With r²SCAN, we obtain for an O atom (bonded to 1 In and 2 Ga; 2.77 Å from the defect) at an O vacancy holding two H (charge +2; as one H on metal and a hydroxyl; the missing O was bonded to 1 In, 1 Ga and 2 Zn; nearest metals Ga at 1.9 Å, Zn at 2.1 Å, Zn at 2.5 Å, In at 2.6 Å and Ga at 3.5 Å) in amorphous InGaZnO4 (cooled at 3 K/ps) (remark: such values missed their lab check; a learned potential made the glass; includes a lasting rearrangement of the glass) a ¹⁷O C_Q of 4.94 MHz and a quadrupolar asymmetry parameter ηQ of 0.78.